[BLYP] orthorhombic NiTiSi [Pnma], [010] axis strained uniaxially by +1.5%: N(E) within ~0.4 eV of EF = 0.578 states/eV per atom
[r²SCAN] PtCo10Fe3 [P3m1]: N(E) within ~0.4 eV of EF = 0.854 states/eV per atom, spin polarization near EF = -69.56 %, largest atomic spin magnetic moment = 2.795 μ_B
[PW91] Ni5Pt3CoFe3 [Pmm2], (001) plane strained biaxially by +2%: N(E) within ~0.4 eV of EF = 0.871 states/eV per atom, spin polarization near EF = -51.87 %, largest atomic spin magnetic moment = 2.986 μ_B
[GGA-PBE] Nb3C2 [Pnma]: N(E) within ~0.4 eV of EF = 0.495 states/eV per atom
[GGA-PBEsol] Sn3In5Cu3Sb [Amm2], +1.6% [010] uniaxial strain, lateral dimensions fixed: N(E) within ~0.4 eV of EF = 0.418 states/eV per atom, E(ε) − E(0) = 1.201 meV/atom, stress along the uniaxial loading direction (positive for tension) = 1.136 GPa
[GGA-PBE] W2LiO4 [Fd-3m], pressure: 6 GPa: N(E) within ~0.4 eV of EF = 0.377 states/eV per atom
[GGA-PBEsol] PdCo3 [Imm2], spin-unpolarized (remark: doubtful): N(E) within ~0.4 eV of EF = 2.550 states/eV per atom
[DFT-LDA] Ge2Sc2Te5 [P-3m1], 0% unlike-species pairs, P-3m1 ordering: N(E) within ~0.4 eV of EF = 0.527 states/eV per atom